baddeleyite-type HfO₂, bromine dopant on an oxygen site (Br_O), charge +2, spin 1/2, on the O site with 3 Hf at a mean 2.08 Å, about C1 symmetry, nucleus: O with 3 Hf at 2.09 to 2.16 Å, 4.42 Å from the atom with the most spin; r²SCAN on HSE06 geometries (remark: this charge is never the stable one); ¹⁷O quadrupole coupling constant: -1.33 MHz; integrated spin magnetization in the atom's Voronoi volume: 0.037 electrons
C2H5 adsorbed on Ru(0001) precovered with 9.8 CO per nm², 1.02 nm² cell; rev-vdW-DF2; smallest bond length between C of the adsorbate and Ru of the surface: 2.18 Å; smallest bond length between H of the adsorbate and Ru of the surface: 1.94 Å; longest C-H bond length in the adsorbate: 1.15 Å; C–C bond length in the adsorbate: 1.52 Å
Cr at the Σ17 (530)/[001] STGB of body-centered cubic Mo, solute swapped for a Mo atom 2.6 Å from the plane of the boundary, one per 0.87 nm² of boundary area; DFT-r2SCAN (remark: this method missed its lab check); segregation energy from substitutional solution in bulk molybdenum (negative when the solute is bound): -0.18 eV
a-GaZnO (Ga:Zn = 1:1), O atom (bonded to 2 Ga and 1 Zn at 1.86 to 2.01 Å), pristine structure from quench run 6; HSE06 on r²SCAN geometries (remark: such values missed their lab check; a learned potential made the glass); ¹⁷O QCC (C_Q): 4.94 MHz
single H atom on RuSi (CsCl type) (110) terminated by both Ru and Si, with 5.1 preadsorbed I per nm², A = 0.97 nm²; optB88-vdW//rev-vdW-DF2 (remark: the same calculation in rev-vdW-DF2 missed its lab check on clean surfaces; the layer rearranges into a higher form than its reference, and a lower one may exist); formation energy referenced to gas-phase H₂: 0.05 eV; shift in adsorption energy vs. the clean surface (positive if weaker): 0.24 eV
amorphous phase of In-Ga-Zn-O with 3:2:1 cation stoichiometry, O atom (neighbours In at 2.04 Å (which has 6 O), In at 2.07 Å (5 O), In at 2.12 Å (6 O); 2.58 Å from the defect) at an O vacancy (charge 0; the missing O was bonded to 3 In and 1 Ga; nearest metals Ga at 1.6 Å, In at 2.0 Å, In at 2.6 Å, In at 2.6 Å and In at 3.6 Å), broadened by 1 eV, energy scale aligned to the experimental peak of ZnO; LAK with a full core hole on r²SCAN geometries (remark: such values missed their lab check; a learned potential made the glass); photon energy at which the O K-edge absorption cross section first reaches 0.25 Mb: 531.09 eV; E_centroid (O K-edge XAS, 528–548 eV): 538.33 eV; E_peak (O K-edge XAS, peak 1 of 2): 532.8 eV; O K-edge XAS peak position (peak 2 of 2): 538.9 eV
amorphous Ga-Zn oxide (Ga:Zn = 2:1), Ga atom (with a share of the trapped electrons; neighbours O at 1.85, 1.88 and 1.97 Å; nearest metal Ga at 2.65 Å; 1.42 Å from the defect) at an O vacancy (charge 0; the missing O was bonded to 2 Ga and 1 Zn; nearest metals Ga at 1.4 Å, Ga at 1.5 Å, Zn at 2.1 Å, Zn at 3.1 Å and Ga at 3.1 Å); DFT-r2SCAN (remark: not checked against measurements; a learned potential made the glass; with the core hole its sign may differ); Ga 1s BE shift (initial state only) vs. mean Ga BE of the defect-free film: 0.10 eV; initial-state Ga 1s core-level binding energy shift relative to the same atom in the defect-free structure: 0.29 eV
gas-phase abstraction Mo((CH3)3CN)2Cl2 + H → Mo(CH3C(CH2)(CH3)N)((CH3)3CN)Cl2 + H2; transition-state theory with Eckart tunneling on ωB97M-V//ωB97X-D3(BJ) (remark: not checked against measurements); log10 rate constant (cm3 molecule-1 s-1, 100 °C, high-P limit): -16.5; log10 rate constant (cm3 molecule-1 s-1, 200 °C, high-P limit): -15.3; log10 rate constant (cm3 molecule-1 s-1, 300 °C, high-P limit): -14.5; log10 rate constant (cm3 molecule-1 s-1, 400 °C, high-P limit): -13.8
interstitial Na in amorphous ZrB₂, seeded in the largest open-volume sites and relaxed, site-averaged; DFT-r2SCAN (remark: a learned potential made the glass); QTAIM charge of Na at the equilibrium position: 0.73 e; Bader volume of Na at its equilibrium site: 7.1 Å^3; magnetic moment of Na at rest: 0 μB; nearest-neighbor distance of Na in the relaxed structure: 2.39 Å
Si–Si bond scission by aqueous HF₂⁻ in SiF₃-Si(SiH₃)₂GeH₃ (SiGe cluster model), plus 3 explicit H2O, etchant conc. 1 M, proceeding associatively; ωB97M-V/SMD//B3LYP-D4 (remark: this method missed its lab check); E_elec(RC) rel. to isolated reactants: -41.5 kJ mol⁻¹; electronic energy of formation of the first intermediate (adduct) from the isolated reactants: -82.0 kJ mol⁻¹; electronic energy of the second transition state relative to the separated reactants, Si-F forms and H transfer: -66.6 kJ mol⁻¹; E_el(INT2, adduct) − E_el(separated reactants): -97.5 kJ mol⁻¹; electronic energy of the third transition state relative to the separated reactants (Si-Si breaks): -63.8 kJ/mol; electronic energy of the third intermediate, bond-cleaved species carrying a new group on the central atom, measured from the separated reactants: -73.7 kJ mol⁻¹
In₂O₃ in the amorphous phase, In atom (bonded to 6 O at 2.09 to 2.46 Å), pristine structure from quench run 7; HSE06 on r²SCAN geometries (remark: such values missed their lab check, which had only other elements; a learned potential made the glass); C_Q(¹¹⁵In): -103 MHz
amorphous phase of In-Ga-Zn-O with 2:1:3 cation stoichiometry, O atom (bonded to 1 In, 1 Ga and 1 Zn; 3.04 Å from the defect) at an O vacancy holding one H (charge -1; as H on metal; the missing O was bonded to 2 In and 2 Zn; nearest metals Zn at 1.5 Å, In at 1.7 Å, Zn at 2.1 Å, In at 2.5 Å and In at 3.5 Å); DFT-r2SCAN (remark: not checked against measurements; a learned potential made the glass; it may ionize in a larger cell; metals trap two of the electrons, and in HSE06 such forms are almost never as stable as charge +1; without the cell's charged background, about 0.2 eV higher per unit of positive charge; with the core hole its sign may differ); O 1s BE shift (initial state only) vs. mean O BE of the defect-free film: 0.02 eV; initial-state O 1s core-level binding energy shift relative to the same atom in the defect-free structure: -0.02 eV